With HSE06 on r2SCAN+rVV10 geometries, we obtain for polar orthorhombic (Pca21) Hf0.5Zr0.5O2 with In on 12.5% of the cation sites and compensating vacancies on 3.12% of the O sites (fully relaxed at zero stress, one Hf14Zr14In4O62 special quasirandom structure, uniform switching path that exchanges the polar and spacer layers) a calculated band-gap energy (at the transition state) of 4.96 eV.
Calculations on wurtzite AlN with Ge on 12.5% of the cation sites and compensating vacancies on 4.17% of the cation sites (stress-free, one quasi-random Al40Ge6N48 cell) with PBEsol (remark: the same calculation in HSE06 missed its lab check) yield a calculated band-gap energy (counting any defect levels) of 2.19 eV.
Calculations on monolayer In2S3 in the α-In2Se3 structure (under -4% biaxial strain, relaxed from a polar initial structure, fourfold-coordinated metal at the bottom and sixfold-coordinated metal on top) with HSE06 on r2SCAN+rVV10 geometries (remark: not checked against measurements; another form is lower than the polar one) yield a calculated band-gap energy of 2.08 eV.
With HSE06 on r2SCAN+rVV10 geometries, we obtain for a (001) superlattice of rutile TiO2 and ZrO2 (3 and 1 cation planes in turn, stress-free, space group Imma) (remark: not checked against measurements) a calculated band-gap energy of 3.69 eV.
Calculations on GaN with 41.7% cation-site Sc doping in the layered-hexagonal (h-BN-type) phase, layers held planar (epitaxial constraint: wurtzite-phase (0001), biaxial strain 0%, single quasirandom configuration, Ga28Sc20N48) with HSE06 on r2SCAN+rVV10 geometries (remark: this method missed its lab check) yield a calculated band-gap energy (counting any defect levels) of 3.01 eV.
Calculations on a (001) superlattice of perovskite SrTiO3 and BaTiO3 (1 and 1 cation planes in turn, stress-free, space group Cm) with DD-PBE0 on r2SCAN+rVV10 geometries (remark: not checked against measurements) yield a calculated band-gap energy of 3.59 eV.
Calculations on perovskite SrTiO3 with 1 Al substituting for Ti and 1 H interstitial per 8 formula units (most stable of the configurations tested, unstressed, P1 space group) with HSE06 on r2SCAN+rVV10 geometries (remark: not checked against measurements) yield a calculated band-gap energy of 3.31 eV.
With HSE06 on r2SCAN+rVV10 geometries, we obtain for wurtzite ZnO doped with 8.33% Be on the cation sites (film orientation (0001), +1% biaxial strain, Zn44Be4O48 simulation cell, one quasi-random structure) (remark: this method missed its lab check) a calculated band-gap energy (counting any defect levels) of 2.81 eV.
Calculations on magnesium-doped TiO2 anatase (1 Mg in place of titanium and 1 vacant oxygen site in 8 formula units) (lowest in energy of the arrangements tried, relaxed to σ_ij = 0, Cm space group) with r2SCAN+rVV10 (remark: not checked against measurements; the anatase cell is probably only metastable) yield a calculated band-gap energy of 2.84 eV.
With HSE06 on r2SCAN+rVV10 geometries, we obtain for B-substituted wurtzite AlN (16.7% of all cation sites) with substitution limited to every second c-plane cation layer (stress-free conditions, Al40B8N48 computational cell, concerted polarization reversal of the whole cell via the layered hexagonal geometry) a calculated band-gap energy (at the transition state) of 4.09 eV.
With HSE06 on r2SCAN+rVV10 geometries, we obtain for the tetragonal polymorph of Hf0.5Zr0.5O2 (P42/nmc) with germanium replacing 6.25% of the host cations (polar-phase (111) in-plane lattice, ε_∥ = -1%, this phase in its lowest-energy epitaxial orientation, single quasirandom Hf15Zr15Ge2O64 supercell) (remark: not checked against measurements; the tetragonal cell is distorted, and is tetragonal only on average) a calculated band-gap energy (counting any defect levels) of 5.93 eV.
Calculations on Hf0.5Zr0.5O2 in the polar orthorhombic Pca2_1 structure with Al replacing 6.25% and Ce replacing 3.12% of the cations, charge-balanced by vacancies on 1.56% of the O sites (0 GPa, one Zr15Hf14Al2CeO63 quasirandom supercell, lowest of the unconstrained ferroelectric switching paths found, 32 formula units) with HSE06 on r2SCAN+rVV10 geometries yield a calculated band-gap energy (at the transition state) of 3.74 eV.
With HSE06 on r2SCAN+rVV10 geometries, we obtain for tetragonal (P42/nmc) Hf0.5Zr0.5O2 with Al on 6.25% of the cation sites and compensating vacancies on 1.56% of the O sites (clamped to the polar phase's (001) plane at -3% biaxial strain, in its own lowest orientation, one quasi-random Hf15Zr15Al2O63 cell) (remark: not checked against measurements; the tetragonal cell is distorted, and is tetragonal only on average) a calculated band-gap energy (counting any defect levels) of 5.61 eV.
Calculations on polar orthorhombic (Pca21) ZrO2 with Ga on 6.25% of the cation sites, Sc on 6.25% of the cation sites and compensating vacancies on 3.12% of the O sites (stress-free, one quasi-random Zr28Ga2Sc2O62 cell) with r2SCAN+rVV10 (remark: not checked against measurements; the polar phase is strongly distorted) yield a calculated band-gap energy (counting any defect levels) of 4.22 eV.
With HSE06 on r2SCAN+rVV10 geometries, we obtain for zinc blende AlN with Ca on 25% of the cation sites and V on 12.5% of the cation sites (stress-free, one quasi-random Al30Ca12V6N48 cell) (remark: this method missed its lab check) a calculated band-gap energy (counting any defect levels) of 1.66 eV.
With HSE06 on r2SCAN+rVV10 geometries, we obtain for Pca2₁ HfO2 (film orientation (101), biaxial strain -1%, switching mode uniform, path via Pbcm with O through the cation planes) a calculated band-gap energy (at the transition state) of 5.93 eV.
With HSE06 on r2SCAN+rVV10 geometries, we obtain for perovskite (BaZrO3)_8 containing 2 substitutional Ca at Ba positions (one quasi-random cell, stress-free, space group Pmm2) (remark: not checked against measurements) a calculated band-gap energy of 4.95 eV.
Calculations on wurtzite ZnO doped with 4.17% Sr on the cation sites (fully relaxed Zn46Sr2O48 supercell, one special quasi-random structure) with r2SCAN+rVV10 (remark: the same calculation in HSE06 missed its lab check) yield a calculated band-gap energy (counting any defect levels) of 1.31 eV.
Calculations on untwisted double-layer MoS2 with staggered AbA BcB stacking order (P = 2 GPa along the layer normal, ABC notation starting at the bottom, uppercase for anion sites) with r2SCAN+rVV10 (remark: not checked against measurements) yield a calculated band-gap energy of 1.11 eV.
Calculations on perovskite BaTiO3 with 2 Nb substituting for Ti and 1 Ba vacancy per 8 formula units (lowest in energy of the arrangements tried, relaxed to σ_ij = 0, Cm space group) with DD-PBE0 on r2SCAN+rVV10 geometries (remark: not checked against measurements) yield a calculated band-gap energy of 3.37 eV.
With HSE06 on r2SCAN+rVV10 geometries, we obtain for tetragonal (P42/nmc) HfO2 co-doped with 6.25 at.% Al and 6.25 at.% Ta (cation basis) (fully relaxed Hf28Al2Ta2O64 supercell, one special quasi-random structure) (remark: not checked against measurements; the tetragonal cell is distorted, and is tetragonal only on average) a calculated band-gap energy (counting any defect levels) of 5.44 eV.
Calculations on rutile TiO2 with 1 Hf for Ti in 8 formula units ((101) film clamped to the lattice of IrO2, space group P-1) with DD-PBE0 on r2SCAN+rVV10 geometries (remark: not checked against measurements; for one orientation of the dopants) yield a calculated band-gap energy of 3.21 eV.
Calculations on co-substituted layered hexagonal GaN (no buckling allowed) with Zn at a cation fraction of 4.17% and O at an anion fraction of 4.17% (fully relaxed Ga46Zn2N46O2 supercell, one special quasi-random structure) with HSE06 on r2SCAN+rVV10 geometries (remark: this method missed its lab check) yield a calculated band-gap energy (counting any defect levels) of 2.68 eV.
With HSE06 on r2SCAN+rVV10 geometries, we obtain for HfO2:Ti (Pca2₁, Ti on 6.25% of cation sites) (polar-phase (001) in-plane lattice, ε_∥ = -1%, this phase in its lowest-energy epitaxial orientation, single quasirandom Hf30Ti2O64 supercell) (remark: not checked against measurements) a calculated band-gap energy (counting any defect levels) of 4.70 eV.
With r²SCAN, we obtain for P21/c-ZrO2 (lattice-matched to the polar phase's (111) plane under -1% biaxial strain, in its own preferred orientation by energy) (remark: not checked against measurements; the monoclinic phase is strongly distorted) a calculated band-gap energy of 4.72 eV.
With HSE06 on r2SCAN+rVV10 geometries, we obtain for Hf0.5Zr0.5O2:Ti (Pca2₁, Ti on 6.25% of cation sites) ((111) layer under equibiaxial strain of +1%, one Hf15Zr15Ti2O64 special quasi-random cell, domain-wall-free polarization reversal through the tetragonal phase) a calculated band-gap energy (at the transition state) of 4.89 eV.
Calculations on wurtzite Al0.83Sc0.17N doped with 2.08% Lu on the cation sites (0 GPa, one Al39Sc8LuN48 quasirandom supercell, spatially uniform +P to −P switching through P6_3/mmc) with HSE06 on r2SCAN+rVV10 geometries yield a calculated band-gap energy (at the transition state) of 3.52 eV.
Calculations on wurtzite AlN doped with 4.17% In on the cation sites (fully relaxed Al46In2N48 supercell, one special quasi-random structure) with HSE06 (remark: this method missed its lab check) yield a calculated band-gap energy (counting any defect levels) of 5.19 eV.
Calculations on Pca2_1 ZrO2:Ca with 3.12% Ca on the cation sublattice and 1.56% compensating plus 1.56% uncompensated V_O on the O sublattice (fully relaxed Zr31CaO62 supercell, one special quasi-random structure) with HSE06 (remark: not checked against measurements) yield a calculated band-gap energy (counting any defect levels) of 2.33 eV.
With HSE06 on r2SCAN+rVV10 geometries, we obtain for Y-substituted m-phase ZrO2 (P21/c) with an Y cation fraction of 6.25% and a compensating O-vacancy fraction of 1.56% (polar-phase (111) in-plane lattice, ε_∥ = +1%, this phase in its lowest-energy epitaxial orientation, single quasirandom Zr30Y2O63 supercell) (remark: not checked against measurements) a calculated band-gap energy (counting any defect levels) of 5.05 eV.
Calculations on wurtzite Ga0.75Sc0.25N doped with 8.33% Gd on the cation sites (0 GPa, one Ga32Sc12Gd4N48 quasirandom supercell, lowest of the unconstrained ferroelectric switching paths found, 48 formula units) with HSE06 on r2SCAN+rVV10 geometries (remark: 4f levels left out) yield a calculated band-gap energy (at the transition state) of 3.12 eV.
Calculations on the tetragonal polymorph of ZrO2 (P42/nmc) with titanium replacing 12.5% of the host cations (polar-phase (111) in-plane lattice, ε_∥ = 0%, this phase in its lowest-energy epitaxial orientation, single quasirandom Zr28Ti4O64 supercell) with LDA (remark: not checked against measurements) yield a calculated band-gap energy (counting any defect levels) of 3.08 eV.